Computed values

PdAg₃(112̄0) surface [P6̄m2, #187], 4.2 Å thick layer / MACE-MPA-0 (machine-learned potential) / surface energy 1.01 J/m2
Sc2AlN3 [P21/m] / DFT-LDA / lattice constant a 4.365 Å / lattice constant b 4.342 Å / lattice constant c 6.745 Å
Mg₃Zn₂O₅ [C2/m, #12] / DFT (PBE) / lattice constant a 10.04 Å / lattice constant b 3.035 Å / lattice constant c 7.421 Å
Mg₂CdZn₂O₅ [Cm, #8], neutral zinc vacancy (V_Zn) (site 1 of 2), 30-atom cell, μ_i = μ_i(pure element) / r2SCAN+D4 (remark: doubtful: it includes the strain energy of another functional's geometry) / formation energy 6.44 eV
NaLiMo₂O₆ [R32, #155] / DFT (PBEsol) / volume 10.9 Å³/atom
WMoSe4 [Cm], sheet, 2 layers / r2SCAN+D3(BJ) / mean distance to the nearest neighbour 2.527 Å / height between the outermost atoms 9.876 Å / mean spacing of the layers 6.551 Å
AlGaO₃(0001) surface [R3̄, #148], 13.3 Å thick layer / DFT (PBEsol) / surface energy 1.12 J/m2
MgSnGe2O4, sheet / HSE06 hybrid DFT (remark: doubtful) / electron affinity 2.42 eV
stishovite (SiO2) [P42/mnm], neutral H interstitial, 24-atom cell / DFT (PBEsol) / largest shift of a host atom 0.202 Å
TaNbN(100) surface [P4/nmm, #129], 4.7 Å thick layer / DFT (PBEsol) / mean distance to the nearest neighbour 2.061 Å / distance between the film's outermost nuclei 3.174 Å / shortest distance between two atoms 1.984 Å
copper [Fm3̄m, #225], gold on a lattice site (Au_Cu), site fraction 1/27 / DFT (PBEsol) / substitution energy -0.04 eV
AlInN₂ [R3̄m, #166] / MACE-MPA-0 (machine-learned potential) / volume 10.7 Å³/atom
C₃Si(112̄0) surface [R3m, #160], 5.7 Å thick layer / DFT (PBE) / electron affinity 4.58 eV
Ti₂Te₂P, boron on the phosphorus site (B_P) in a sheet, 25% B-doped / r2SCAN meta-GGA / density of states within about 0.4 eV of the Fermi level 0.440 states/eV per atom
TaNbC₂ [P4/mmm, #123] / PET-OMat-S (machine-learned potential) / elastic constant C44 130.4 GPa
Zr₃SnS₈ [P3̄m1, #164], sheet, layer count 2 / WC (remark: doubtful) / density of states within about 0.2 eV of the Fermi level 0.096 states/eV per atom
Sc₄AlInN₆(010) surface [Pmmn, #59], 4.7 Å thick layer / optB88-vdW / work function 3.41 eV
HfZrAl6 [I4mm] / DFT (PBEsol) / lattice constant a 3.977 Å / lattice constant c 17.12 Å
CrB-type niobium monoboride [Cmcm, #63], nitrogen on the boron site (N_B), site fraction 1/14 / PET-MAD-S 1.6 (machine-learned potential) / substitution energy 1.45 eV
hexagonal diamond elemental silicon(112̄0) surface, hydrogen-terminated film, 3.8 Å thick / DFT (PBE) / electron affinity 2.58 eV
TiNbRu₂(110) surface [P4/mmm, #123], 4.3 Å thick layer / DFT (PBEsol) / work function 4.40 eV
InGaAlSb₃ [P1, #1], neutral indium vacancy (V_In) (site 2 of 2), 24-atom cell, μ_i = μ_i(pure element) / DFT (PBE) (remark: doubtful: it includes the strain energy of another functional's geometry) / formation energy 1.89 eV
TiCrP [P6̄2m, #189], manganese on the chromium site (Mn_Cr), site fraction 1/9 / PET-OMat-S (machine-learned potential) / substitution energy -0.29 eV
K₂ClBr(101̄0) surface [R3̄m, #166], 7.6 Å thick layer / DFT (PBE) (remark: doubtful: it includes the strain energy of another functional's geometry) / surface energy 0.30 J/m2